CaCu2Zn in P6_3/mmc, hexagonal by DFT (r2SCAN) -> electric field gradient (EFG) Vzz at calcium nuclei -2.89 ×10²¹ V/m², asymmetry parameter η of the Ca EFG tensor 0.00, magnitude of e²qQ/h at the Ca site 2.85 MHz, Ca NQR frequency ν_NQR (highest line) 0.611 MHz, electric field gradient (EFG) Vzz at copper nuclei 5.56 ×10²¹ V/m², asymmetry parameter η of the Cu EFG tensor 0.00
Ba2ScAlTe5 in Cmc21 by r2SCAN+rVV10 -> calculated band-gap energy 1.23 eV
K2TmPuO6 in Fm-3m by DFT (r2SCAN) -> mean atomic volume 14.9 Å^3/atom
La3CoSi3 in P-1 by DFT (r2SCAN) -> E_form -0.67 eV atom⁻¹
MgW4O12 in P1, triclinic by r2SCAN+U shifted to the HSE06 gap -> refractive index (589 nm, 12° from c) 1.97, index of refraction at 24° to the a-axis for a wavelength of 589 nm 2.13, principal refractive index at 589 nm (26° from b) 2.21
Sr2GeSe2S2 in Ama2, orthorhombic by r2SCAN+rVV10 -> hole mass along the a-axis 0.96 m_e, m*h,∥c 1.4 m_e, m*h,b 6.6 m_e
LiSrIrF6 in P312, trigonal by DFT (r2SCAN) -> m*h,∥c 48 m_e
Tl3Mg2USe6 in C2/m, monoclinic by r2SCAN+rVV10 -> mean atomic volume 26.5 Å^3/atom
ordered Rb0.5Na0.5SbO2 in C2, monoclinic by r2SCAN shifted to the HSE06 gap -> direct absorption onset at α = 1 μm⁻¹ 3.45 eV, calculated onset–gap separation (E_onset − E_gap) 0.17 eV, direct absorption onset at α = 10 μm⁻¹ 4.54 eV, linear absorption coefficient (direct transitions, 589 nm) 0.00 per μm, limiting efficiency of a 0.5-micrometre-thick solar cell based on the direct absorption spectrum 1.3 %
Fe2C in P-31m by DFT (r2SCAN) -> unscreened plasma energy of the conduction electrons 3.48 eV, lowest bare plasma energy over all polarisations 3.32 eV, ħω of the lowest plasmon 12.49 eV, solar absorptivity of the opaque material 44 %, luminous transmittance T_lum for a 10 nm thin film 24 %, spectral width of the indefinite-permittivity range 0.00 eV
ScZr2Zn6 in P6/mmm by DFT (r2SCAN) (remark: metallic, and in good metals electrons carry most of the heat) -> ratio of bulk modulus to shear modulus 1.50, longitudinal wave velocity 5.43 km s⁻¹, sound velocity vT (shear mode) 3.22 km s⁻¹, mean sound velocity vm 3.57 km s⁻¹, Debye temp. 413 K, minimum lattice thermal conductivity κ_min 1.0 W m⁻¹ K⁻¹
C10H28N32O8 in P-1, triclinic by r2SCAN+rVV10 -> average Bader volume per C atom 5.5 Å^3, average Bader volume per H atom 2.5 Å^3, average Bader volume per O atom 16.9 Å^3, average Bader volume per N atom 12.6 Å^3
Rb3K4LiI8 in R-3m by r2SCAN+rVV10 -> E_form -1.63 eV atom⁻¹
TiFe6Ga in P4/mmm by DFT (r2SCAN) -> average Bader volume per Ti atom 9.7 Å^3, average Bader volume per Fe atom 12.7 Å^3, average Bader volume per Ga atom 12.8 Å^3
Hf3NbZn8 in R3m, rhombohedral by DFT (r2SCAN) -> magnetic moment per atom 0.00 μB per atom
MgAg3Al2 in P63/mmc by DFT (r2SCAN) -> DOS(EF) 0.27 per eV per atom